First-principles data

With r²SCAN+rVV10, we obtain for the reaction Ga-O + HCl → Ga-Cl + H-O of one molecule with one Ga-O bond in InGaZnO4 with an amorphous structure (at one 1.92 Å bond picked as typical, with the attacked Ga bonded to 5 O, and the leaving O to 1 Ga, 2 Zn and 1 In at angles of 102°, 105° and 109° to the bond) (remark: this method missed its lab check on reaction energies; a learned potential made the glass; other bonds change too; the search is unsure in glasses with a metal; the molecule falls apart with no barrier; the attacked bond doesn't fully break; includes a lasting rearrangement of the glass) a reaction free energy (25 °C, 1 bar of each gas) of 1.58 eV, a reaction free energy (400 °C, 1 bar of each gas) of 2.19 eV and a reaction free energy (900 °C, 1 bar of each gas) of 2.99 eV.
With r²SCAN+rVV10, we obtain for the reaction Si-CH3 + H2S → Si-SH + CH4 of one molecule with one Si-CH3 bond in methylated silica glass (SiCOH) with three Si atoms per methyl group (simulation cell Si30C10O55H30) (at one 1.84 Å bond picked as typical, with the attacked Si bonded to 3 O and 1 C, and the leaving C to 3 H and 1 Si at angles of 110°, 111° and 111° to the bond) (remark: this method missed its lab check on reaction energies; the glass is a bond-switching model) a ΔG of reaction with the byproduct outgassed at 25 °C, 1 bar per gas of -0.50 eV, a ΔG of reaction with the byproduct outgassed at 400 °C, 1 bar per gas of -0.44 eV and a ΔG of reaction with the byproduct outgassed at 900 °C, 1 bar per gas of -0.36 eV.
With r²SCAN+rVV10, we obtain for the reaction Ge-S + HBr → Ge-Br + H-S of one molecule with one Ge-S bond in amorphous GeS2 (at one 2.27 Å bond picked as typical, with the attacked Ge bonded to 4 S, and the leaving S to 2 Ge at an angle of 82° to the bond) (remark: this method missed its lab check on reaction energies; a learned potential made the glass) a reaction free energy (25 °C, 1 bar of each gas) of 0.32 eV, a reaction free energy (400 °C, 1 bar of each gas) of 0.86 eV and a reaction free energy (900 °C, 1 bar of each gas) of 1.56 eV.
With r²SCAN+rVV10, we obtain for the reaction Ga-O + H2 → Ga-H + H-O of one molecule with one Ga-O bond in Ga2O3 with an amorphous structure (at one 1.84 Å bond picked as typical, with the attacked Ga bonded to 5 O, and the leaving O to 3 Ga at angles of 99° and 129° to the bond) (remark: this method missed its lab check on reaction energies; a learned potential made the glass; the search is unsure in glasses with a metal; reducing the cations instead may be far more favourable; the attacked bond doesn't fully break) a reaction free energy (25 °C, 1 bar of each gas) of 1.45 eV, a reaction free energy (400 °C, 1 bar of each gas) of 1.93 eV and a reaction free energy (900 °C, 1 bar of each gas) of 2.58 eV.
Calculations on the reaction Si-O + H2S → Si-SH + H-O of one molecule with one Si-O bond in borophosphosilicate glass with three B and two P to 14 Si (modelled as Si28B6P4O75) (at one 1.6 Å bond picked for a low product, with the attacked Si bonded to 4 O, and the leaving O to 1 B and 1 Si at an angle of 140° to the bond) with r²SCAN+rVV10 (remark: this method missed its lab check on reaction energies; the glass is a bond-switching model) yield a reaction free energy (25 °C, 1 bar of each gas) of 0.69 eV, a reaction free energy (400 °C, 1 bar of each gas) of 1.31 eV and a reaction free energy (900 °C, 1 bar of each gas) of 2.10 eV.